With SevenNet-0 (machine-learned potential), we obtain for SrTl2Se2O8 (R-3m, no. 166) an elastic constant C44 of 2.98 GPa, a ν (Hill average) of 0.392, a longitudinal wave velocity of the polycrystalline aggregate of 1.798 km/s, a polycrystalline transverse sound velocity of 0.757 km/s and a Debye temperature (elastic) of 97.06 K.

With PBEsol, we obtain for Mg2Hg2SSe3 (P3m1, no. 156) an elastic constant C44 of 12.57 GPa, a ν (Hill average) of 0.372, a longitudinal wave velocity of the polycrystalline aggregate of 3.546 km/s, a polycrystalline transverse sound velocity of 1.599 km/s and a Debye temperature (elastic) of 179.6 K.

Calculations on WTa5Ti2 (P-4m2, no. 115) with MACE-MPA-0 (machine-learned potential) yield an elastic constant C44 of 36.56 GPa, a ν (Hill average) of 0.353, a longitudinal wave velocity of the polycrystalline aggregate of 4.111 km/s, a polycrystalline transverse sound velocity of 1.960 km/s and a Debye temperature (elastic) of 250.6 K.

With SevenNet-l3i5 (machine-learned potential), we obtain for Ir3Au5 (P4/mmm, no. 123) an elastic constant C44 of 28.98 GPa, a ν (Hill average) of 0.435, a longitudinal wave velocity of the polycrystalline aggregate of 3.597 km/s, a polycrystalline transverse sound velocity of 1.220 km/s and a Debye temperature (elastic) of 161.4 K.